{"formula": "HfInPt", "sg": "P-62m", "xc": "AM05", "remark": "doubtful: it includes the strain energy of another functional's geometry", "formation energy per atom [eV atom⁻¹]": -0.73}
{"formula": "As2Sb2Te3", "sg": "R-3m", "xc": "optB88-vdW", "remark": "doubtful: it includes the strain energy of another functional's geometry", "formation energy per atom [eV atom⁻¹]": -0.02}
{"formula": "LiO2P", "sg": "P21/m", "xc": "PBEsol+D3(BJ)", "remark": "doubtful: it relaxed to a cell whose proportions differ from the given one's by over 8%", "formation energy per atom [eV atom⁻¹]": -1.78}
{"formula": "Co5WSi4", "sg": "P4/mmm", "xc": "DFT-PBEsol", "formation energy per atom [eV atom⁻¹]": -0.46}
{"formula": "PtS2Sc6", "sg": "P-62m", "xc": "hybrid DFT (HSE06)", "remark": "doubtful: it includes the strain energy of another functional's geometry", "formation energy per atom [eV atom⁻¹]": -1.08}
{"formula": "TiPt", "sg": "R-3m", "xc": "DFT-PBEsol", "formation energy per atom [eV atom⁻¹]": -0.58}
{"formula": "As2Br2SeTe", "sg": "Pm", "xc": "rev-vdW-DF2", "formation energy per atom [eV atom⁻¹]": -0.37}
{"formula": "ScHfPd4Si2", "sg": "Amm2", "xc": "SevenNet-0 (machine-learned potential)", "formation energy per atom [eV atom⁻¹]": -0.89}
{"formula": "CoFeNi2", "sg": "Pmm2", "xc": "MS2", "remark": "doubtful: it includes the strain energy of another functional's geometry", "formation energy per atom [eV atom⁻¹]": -0.11}
{"formula": "Zr4Ga3Al", "sg": "Pmm2", "xc": "PET-OMat-S (machine-learned potential)", "formation energy per atom [eV atom⁻¹]": -0.58}
{"formula": "Mo3S2Se2Te2", "sg": "P3m1", "xc": "optB88-vdW", "remark": "doubtful: it includes the strain energy of another functional's geometry", "formation energy per atom [eV atom⁻¹]": -0.55}
{"formula": "Co7Ni2Rh", "sg": "P3m1", "xc": "DFT-PBEsol", "formation energy per atom [eV atom⁻¹]": 0.04}
{"formula": "Mn2FeGa", "sg": "P4/mmm", "xc": "DFT-PBEsol", "formation energy per atom [eV atom⁻¹]": -0.05}
{"formula": "Co6Si4Zr", "sg": "P-6m2", "xc": "DFT-PBEsol", "formation energy per atom [eV atom⁻¹]": -0.73}
{"formula": "Pt3GeS4", "sg": "Pmm2", "xc": "r2SCAN+rVV10", "formation energy per atom [eV atom⁻¹]": -0.12}
{"formula": "As3B7Bi4", "sg": "R3m", "xc": "DFT (r2SCAN)", "formation energy per atom [eV atom⁻¹]": 0.53}
{"formula": "Mg6SeTe5", "sg": "C2/m", "xc": "hybrid DFT (HSE06)", "formation energy per atom [eV atom⁻¹]": -1.02}
{"formula": "PbS2Se2W", "sg": "P-3m1", "xc": "RPA@r2SCAN", "formation energy per atom [eV atom⁻¹]": -0.15}
{"formula": "AsO6SbSr", "sg": "P-31m", "xc": "DFT (LDA)", "remark": "doubtful: it includes the strain energy of another functional's geometry", "formation energy per atom [eV atom⁻¹]": -2.00}
{"formula": "In4Ir2Mn", "sg": "R-3m", "xc": "DFT (r2SCAN)", "remark": "not the ground state", "formation energy per atom [eV atom⁻¹]": -0.28}
{"formula": "B2Ce2NiRh5", "sg": "I4/mmm", "xc": "optPBE-vdW", "remark": "doubtful: it includes the strain energy of another functional's geometry", "formation energy per atom [eV atom⁻¹]": -0.66}
{"formula": "CoFeGe3Mn3", "sg": "P6322", "xc": "MACE-MPA-0 (machine-learned potential)", "formation energy per atom [eV atom⁻¹]": -0.14}
{"formula": "BaC6Ta4", "sg": "P4/mmm", "xc": "WC", "formation energy per atom [eV atom⁻¹]": 0.48}
{"formula": "CuIrLa", "sg": "Imma", "xc": "DFT (LDA)", "remark": "doubtful: it includes the strain energy of another functional's geometry", "formation energy per atom [eV atom⁻¹]": -0.42}
{"formula": "Ga2In2NSb3", "sg": "R-3m", "xc": "hybrid DFT (HSE06)", "formation energy per atom [eV atom⁻¹]": 0.29}
{"formula": "Pb4S3Se", "sg": "Pmm2", "xc": "DFT (LDA)", "remark": "doubtful: it includes the strain energy of another functional's geometry", "formation energy per atom [eV atom⁻¹]": -0.54}
{"formula": "Au5Cu3", "sg": "P4/mmm", "xc": "DFT (r2SCAN)", "formation energy per atom [eV atom⁻¹]": -0.05}
{"formula": "MoPtSe4", "sg": "C2/m", "xc": "MACE-MPA-0 (machine-learned potential)", "remark": "doubtful: it includes the strain energy of another functional's geometry", "formation energy per atom [eV atom⁻¹]": -0.26}
{"formula": "Al4AuGe2Sc2", "sg": "I4/mmm", "xc": "DFT (r2SCAN)", "formation energy per atom [eV atom⁻¹]": -0.47}
{"formula": "Y2Si2O7", "sg": "Fd-3m", "xc": "DFT (r2SCAN)", "formation energy per atom [eV atom⁻¹]": -3.41}
{"formula": "GaLiPtZr", "sg": "F-43m", "xc": "rSCAN", "formation energy per atom [eV atom⁻¹]": -0.93}
{"formula": "AuCoS2", "sg": "P2/c", "xc": "DFT-PBEsol", "formation energy per atom [eV atom⁻¹]": -0.37}